DFT results

Compound & System & Functional & Remark & Initial-state N 1s core-level shift ΔE$_{B}$ with respect to the perfect crystal for the atom at 1.9 Å from the defect centre [eV] & Initial-state N 1s core-level shift (CLS) in binding energy vs. pristine bulk, mean over 2 atoms 2.0 Å from the defect centre [eV] & Initial-state N 1s core-level shift ΔE$_{B}$ with respect to the perfect crystal for the atom at 2.1 Å from the defect centre [eV] & Initial-state N 1s core-level shift ΔE$_{B}$ with respect to the perfect crystal for the atom at 2.5 Å from the defect centre [eV] & Initial-state N 1s ΔBE referenced to the defect-free host (1 atom, distance to defect center 3.3 Å, algebraic minimum over 2 nonequivalent sites at that distance) [eV] & Average initial-state N 1s core-level shift (CLS, binding-energy scale) from pristine bulk for 2 atoms in the shell 3.3 Å from the defect center, higher in value of the shell's 2 environments [eV] \\
\hline
β-Si$_{3}$N$_{4}$ & Re-on-Si substitution, in the q = -1 charge state & r2SCAN & such values missed their lab check & -0.55 & -1.25 & -0.98 & 0.35 & -0.53 & -0.28 \\